First-principles data

[HSE06] La₂AgMg in No. 38 (remark: doubtful): N(E) within ~0.2 eV of EF = 0.834 states/eV per atom
[HISS] NbNi₂Cu in No. 123: N(E) within ~0.2 eV of EF = 0.574 states/eV per atom, Fermi-surface average of vF = 4.400 10⁵ m/s, arithmetic mean of the Voigt and Reuss shear moduli = 52.47 GPa, E_VRH = 144.3 GPa, elastic stiffness c11 = 309.6 GPa, elastic stiffness c12 = 89.51 GPa
[r2SCAN] Hf₄RhZn in No. 123: N(E) within ~0.2 eV of EF = 0.565 states/eV per atom
[HSEsol] Hf₃TiN₃ in No. 160: N(E) within ~0.2 eV of EF = 0.544 states/eV per atom